First-principles data

| crystal | case | method | remark | Fermi contact term for ¹¹⁵In [MHz] | ¹¹⁵In HFCC (smallest-magnitude principal component) [MHz] | ¹¹⁵In hyperfine coupling tensor principal component (intermediate in magnitude) [MHz] | largest-magnitude eigenvalue of the In-115 hyperfine matrix [MHz] |
|---|---|---|---|---|---|---|---|
| InGaZnO4 in a low-density amorphous state at 4.75 g/cm³ | In atom (neighbours O at 2.07, 2.10, 2.14, 2.22 and 2.24 Å; nearest metal Zn at 3.17 Å; 4.54 Å from the defect) at an O vacancy (charge +1; the missing O was bonded to 2 In and 1 Ga; nearest metals Ga at 1.8 Å, In at 2.3 Å, In at 2.6 Å, Zn at 2.7 Å and Ga at 3.1 Å) | r2SCAN | not checked against measurements; a learned potential made the glass; this method's Ga and In couplings were 30 to 70% too small in two measured radicals; the isotropic part lacks core polarization; this form is never the stable one in HSE06 | 89.0 | 87.3 | 87.8 | 91.8 |